Computed values

When the reaction Zr-O-H* + GaMe3 → Zr-O-GaMe2* + CH4 (next cycle's ligand exchange; following O-H* + ZrCl4 → O-ZrCl3* + HCl and then O-ZrCl3* + H2O → O-ZrCl2(OH)* + HCl and then O-ZrCl2(OH)* + H2O → O-ZrCl(OH)2* + HCl and then O-ZrCl(OH)2* + H2O → O-Zr(OH)3* + HCl; the grafted Zr is bonded to one O and one OH of the surface) on α-cristobalite SiO2(101) surface with 4.9 single silanol groups/nm² (A_cell = 1.63 nm²) is calculated with r2SCAN+rVV10 (remark: this method missed its lab check on barriers), the activation energy from the adsorbed state is 0.80 eV, the barrier height measured from the separated reactants is -0.19 eV, the back-reaction barrier from the surface-bound products is 1.43 eV and the overall barrier for reaction and desorption, taken as the largest uphill energy difference from any earlier to any later state is 0.80 eV.